Calculated properties

| compound | case | functional | remark | intrinsic-atomic-orbital (IAO) charge of As (ground state) [e] |
|---|---|---|---|---|
| Al2O3 on the As-terminated (001) face of In0.5Ga0.5As | As atom (bonded to 1 O at 1.79 Å, 1 Ga at 2.56 Å and 1 In at 2.70 Å; bonded to the added O; 0.9 Å into the In0.5Ga0.5As from the interface) at an As dangling bond (backed by one As, one Ga and one In) with O in place of the As (charge 0; 1.5 Å into the In0.5Ga0.5As from the interface) in a stack | HSE06 | one small model of the interface; the alloy is an ordered stand-in | 0.34 |